formula & symmetry & system & functional & result \\
\hline
TiCoGa5 & P4/mmm & - & r²SCAN+rVV10 & shear modulus 63 GPa; elastic modulus (E) 161 GPa \\
(001)-oriented ScCuIn2 surface & #139 & - & r²SCAN+rVV10 & electron work function 4.25 eV \\
Zr5Al3C & #193 & B_{i} & DFT-r2SCAN & binding energy of a single interstitial B atom -0.13 eV; excess volume of the cell with one added B atom over the pristine cell 5.1 Å^3; change in total cell magnetisation on addition of one boron atom 0.00 Bohr magnetons \\
CsHgTe & Immm & - & DFT-r2SCAN & calculated band gap 0.71 eV \\
Tl2TeS4 & #12 & - & r²SCAN+rVV10 & ΔHf -0.21 eV atom⁻¹ \\
Fe2GeO5 & #2 & - & DFT-r2SCAN & shear modulus 70 GPa; elastic modulus (E) 181 GPa \\
Cu8Mn7PdO16 & #2 & - & r²SCAN+U & ΔHf -1.38 eV atom⁻¹ \\
(10-10)-oriented Ti2Mn3Ge surface & #194 & - & DFT-r2SCAN & surface energy γ 1.85 J m⁻² \\